{"formula": "monoclinic CdGa4As4Se", "sg": "Cm", "case": "germanium-on-gallium substitution (Ge(Ga)) (site 2 of 4), 1 in 12", "xc": "BLYP", "calculated occupied-unoccupied gap [eV]": 0.000}
{"formula": "trigonal TiSn2SiO8", "sg": "P3m1", "xc": "MACE-MPA-0 (machine-learned potential)", "remark": "doubtful: the cell and its end members may not have kept one structure", "excess enthalpy over a mechanical mixture of P3m1 TiSi3O8 and P3m1 TiSn3O8 [meV per atom]": 8.757}
{"formula": "In2AgAu5O4", "sg": "Pm", "xc": "GGA-PBE", "volume [Å^3/atom]": 20}
{"formula": "rhombohedral ordered Si0.5Ge0.3Sn0.2", "sg": "R3m", "xc": "GFN1-xTB (tight binding)", "VRH shear modulus G [GPa]": 25.78, "aggregate Young's modulus Y (VRH) [GPa]": 68.79, "elastic stiffness c11 [GPa]": 100.9, "elastic stiffness c12 [GPa]": 58.74, "elastic stiffness c13 [GPa]": 41.75, "elastic stiffness c33 [GPa]": 138.5}
{"formula": "orthorhombic MgCdZnS3", "sg": "Cmc21", "xc": "GGA-PBE", "E_form [eV per atom]": -0.9}
{"formula": "molybdomenite (PbSeO3)", "case": "nanosheet, 2 layers", "xc": "r2SCAN+rVV10", "cleavage energy Ecl [J/m2]": 0.9}
{"formula": "CoNiB2", "sg": "Amm2", "case": "neutral C interstitial, 24-atom cell", "xc": "GGA-PBEsol", "maximum host-atom displacement Δr_max [angstrom]": 0.291}
{"formula": "rhombohedral PbCdTe2", "sg": "R-3m", "xc": "DFT-LDA", "remark": "doubtful: it includes the strain energy of another functional's geometry", "E_form [eV per atom]": -0.3}
{"formula": "MoAl5", "sg": "P6322", "case": "(10-10) surface, 12.7 Å film", "xc": "optB88-vdW", "remark": "doubtful: it includes the strain energy of another functional's geometry", "surface formation energy [J/m2]": 2.0}
{"formula": "Sr2HfZrO6", "sg": "I4/m", "xc": "revPBE", "E_form [eV per atom]": -3.1}
{"formula": "monoclinic HfVSe4", "sg": "C2/m", "case": "nanosheet, 1 layer", "xc": "PBE+D3(BJ)", "E_form [eV per atom]": -0.8}
{"formula": "rhombohedral Ta3Nb3Fe7", "sg": "R3m", "xc": "GGA-PBEsol", "density of states within about 0.4 eV of the Fermi energy [states/eV per atom]": 1.136, "spin polarization P close to the Fermi level [%]": -6.98, "largest local spin magnetic moment μ_spin [μ_B]": 1.281, "excess enthalpy over a mechanical mixture of R-3m Ta6Fe7 and R-3m Nb6Fe7 [meV per atom]": 1.332}
{"formula": "L12 Ni3Fe(111) surface", "sg": "Pm-3m", "case": "6.1 Å film", "xc": "GGA-PBE", "surface formation energy [J/m2]": 2.0}
{"formula": "tetragonal LiFeP", "sg": "P4/nmm", "case": "cobalt-on-iron substitution (Co(Fe)), 1 in 8", "xc": "DFT-LDA", "remark": "doubtful: it includes the strain energy of another functional's geometry", "substitution energy [eV]": -0.3}
{"formula": "LuN", "sg": "Fm-3m", "case": "(001) surface, 14.3 Å film", "xc": "GGA-PBE", "conduction band minimum below the vacuum level [eV]": 3.1}
{"formula": "MgFeClI2Br", "case": "sheet", "xc": "GGA-PBEsol", "vacuum work function [eV]": 5.0}
{"formula": "rhombohedral NbW3Mo3", "sg": "R3m", "case": "neutral molybdenum vacancy defect (Vac(Mo)) (next to 3 Mo, 3 Nb and 2 W), 28-atom cell, from the pure elements", "xc": "GGA-PBEsol", "defect formation energy [eV]": 3.7}
{"formula": "orthorhombic ordered Zr0.25Ti0.75O2", "sg": "C222", "case": "neutral oxygen vacancy defect (Vac(O)) (site 3 of 3), 36-atom cell, from the pure elements", "xc": "GGA-PBE", "defect formation energy [eV]": 5.1}
{"formula": "CoMn", "sg": "R-3m", "case": "(10-10) surface, 4.2 Å film", "xc": "PET-OMat-S (machine-learned potential)", "surface formation energy [J/m2]": 2.7}
{"formula": "trigonal ordered Sn0.25Si0.75", "sg": "P3m1", "case": "antimony-on-tin substitution (Sb(Sn)), 1 in 9", "xc": "GGA-PBE", "calculated occupied-unoccupied gap [eV]": 0.000}
{"formula": "trigonal WSSe", "sg": "P-3m1", "xc": "PBE+D3(BJ)", "volume [Å^3/atom]": 19}
{"formula": "BaSrZnWO6", "sg": "F-43m", "xc": "WC", "volume [Å^3/atom]": 13}
{"formula": "tetragonal Ba4HfTiZr2O12", "sg": "I4/mmm", "xc": "mBJ", "remark": "doubtful", "direction-averaged hole mass mh (harmonic mean) [m_e]": 1.528}
{"formula": "cubic ordered AgBr0.25Cl0.75", "sg": "Pm-3m", "xc": "GGA-PBEsol", "largest normal-mode wavenumber at the simulation cell's Brillouin-zone center [cm⁻¹]": 173.0, "excess enthalpy over a mechanical mixture of Fm-3m AgCl and Fm-3m AgBr [meV per atom]": 4.581}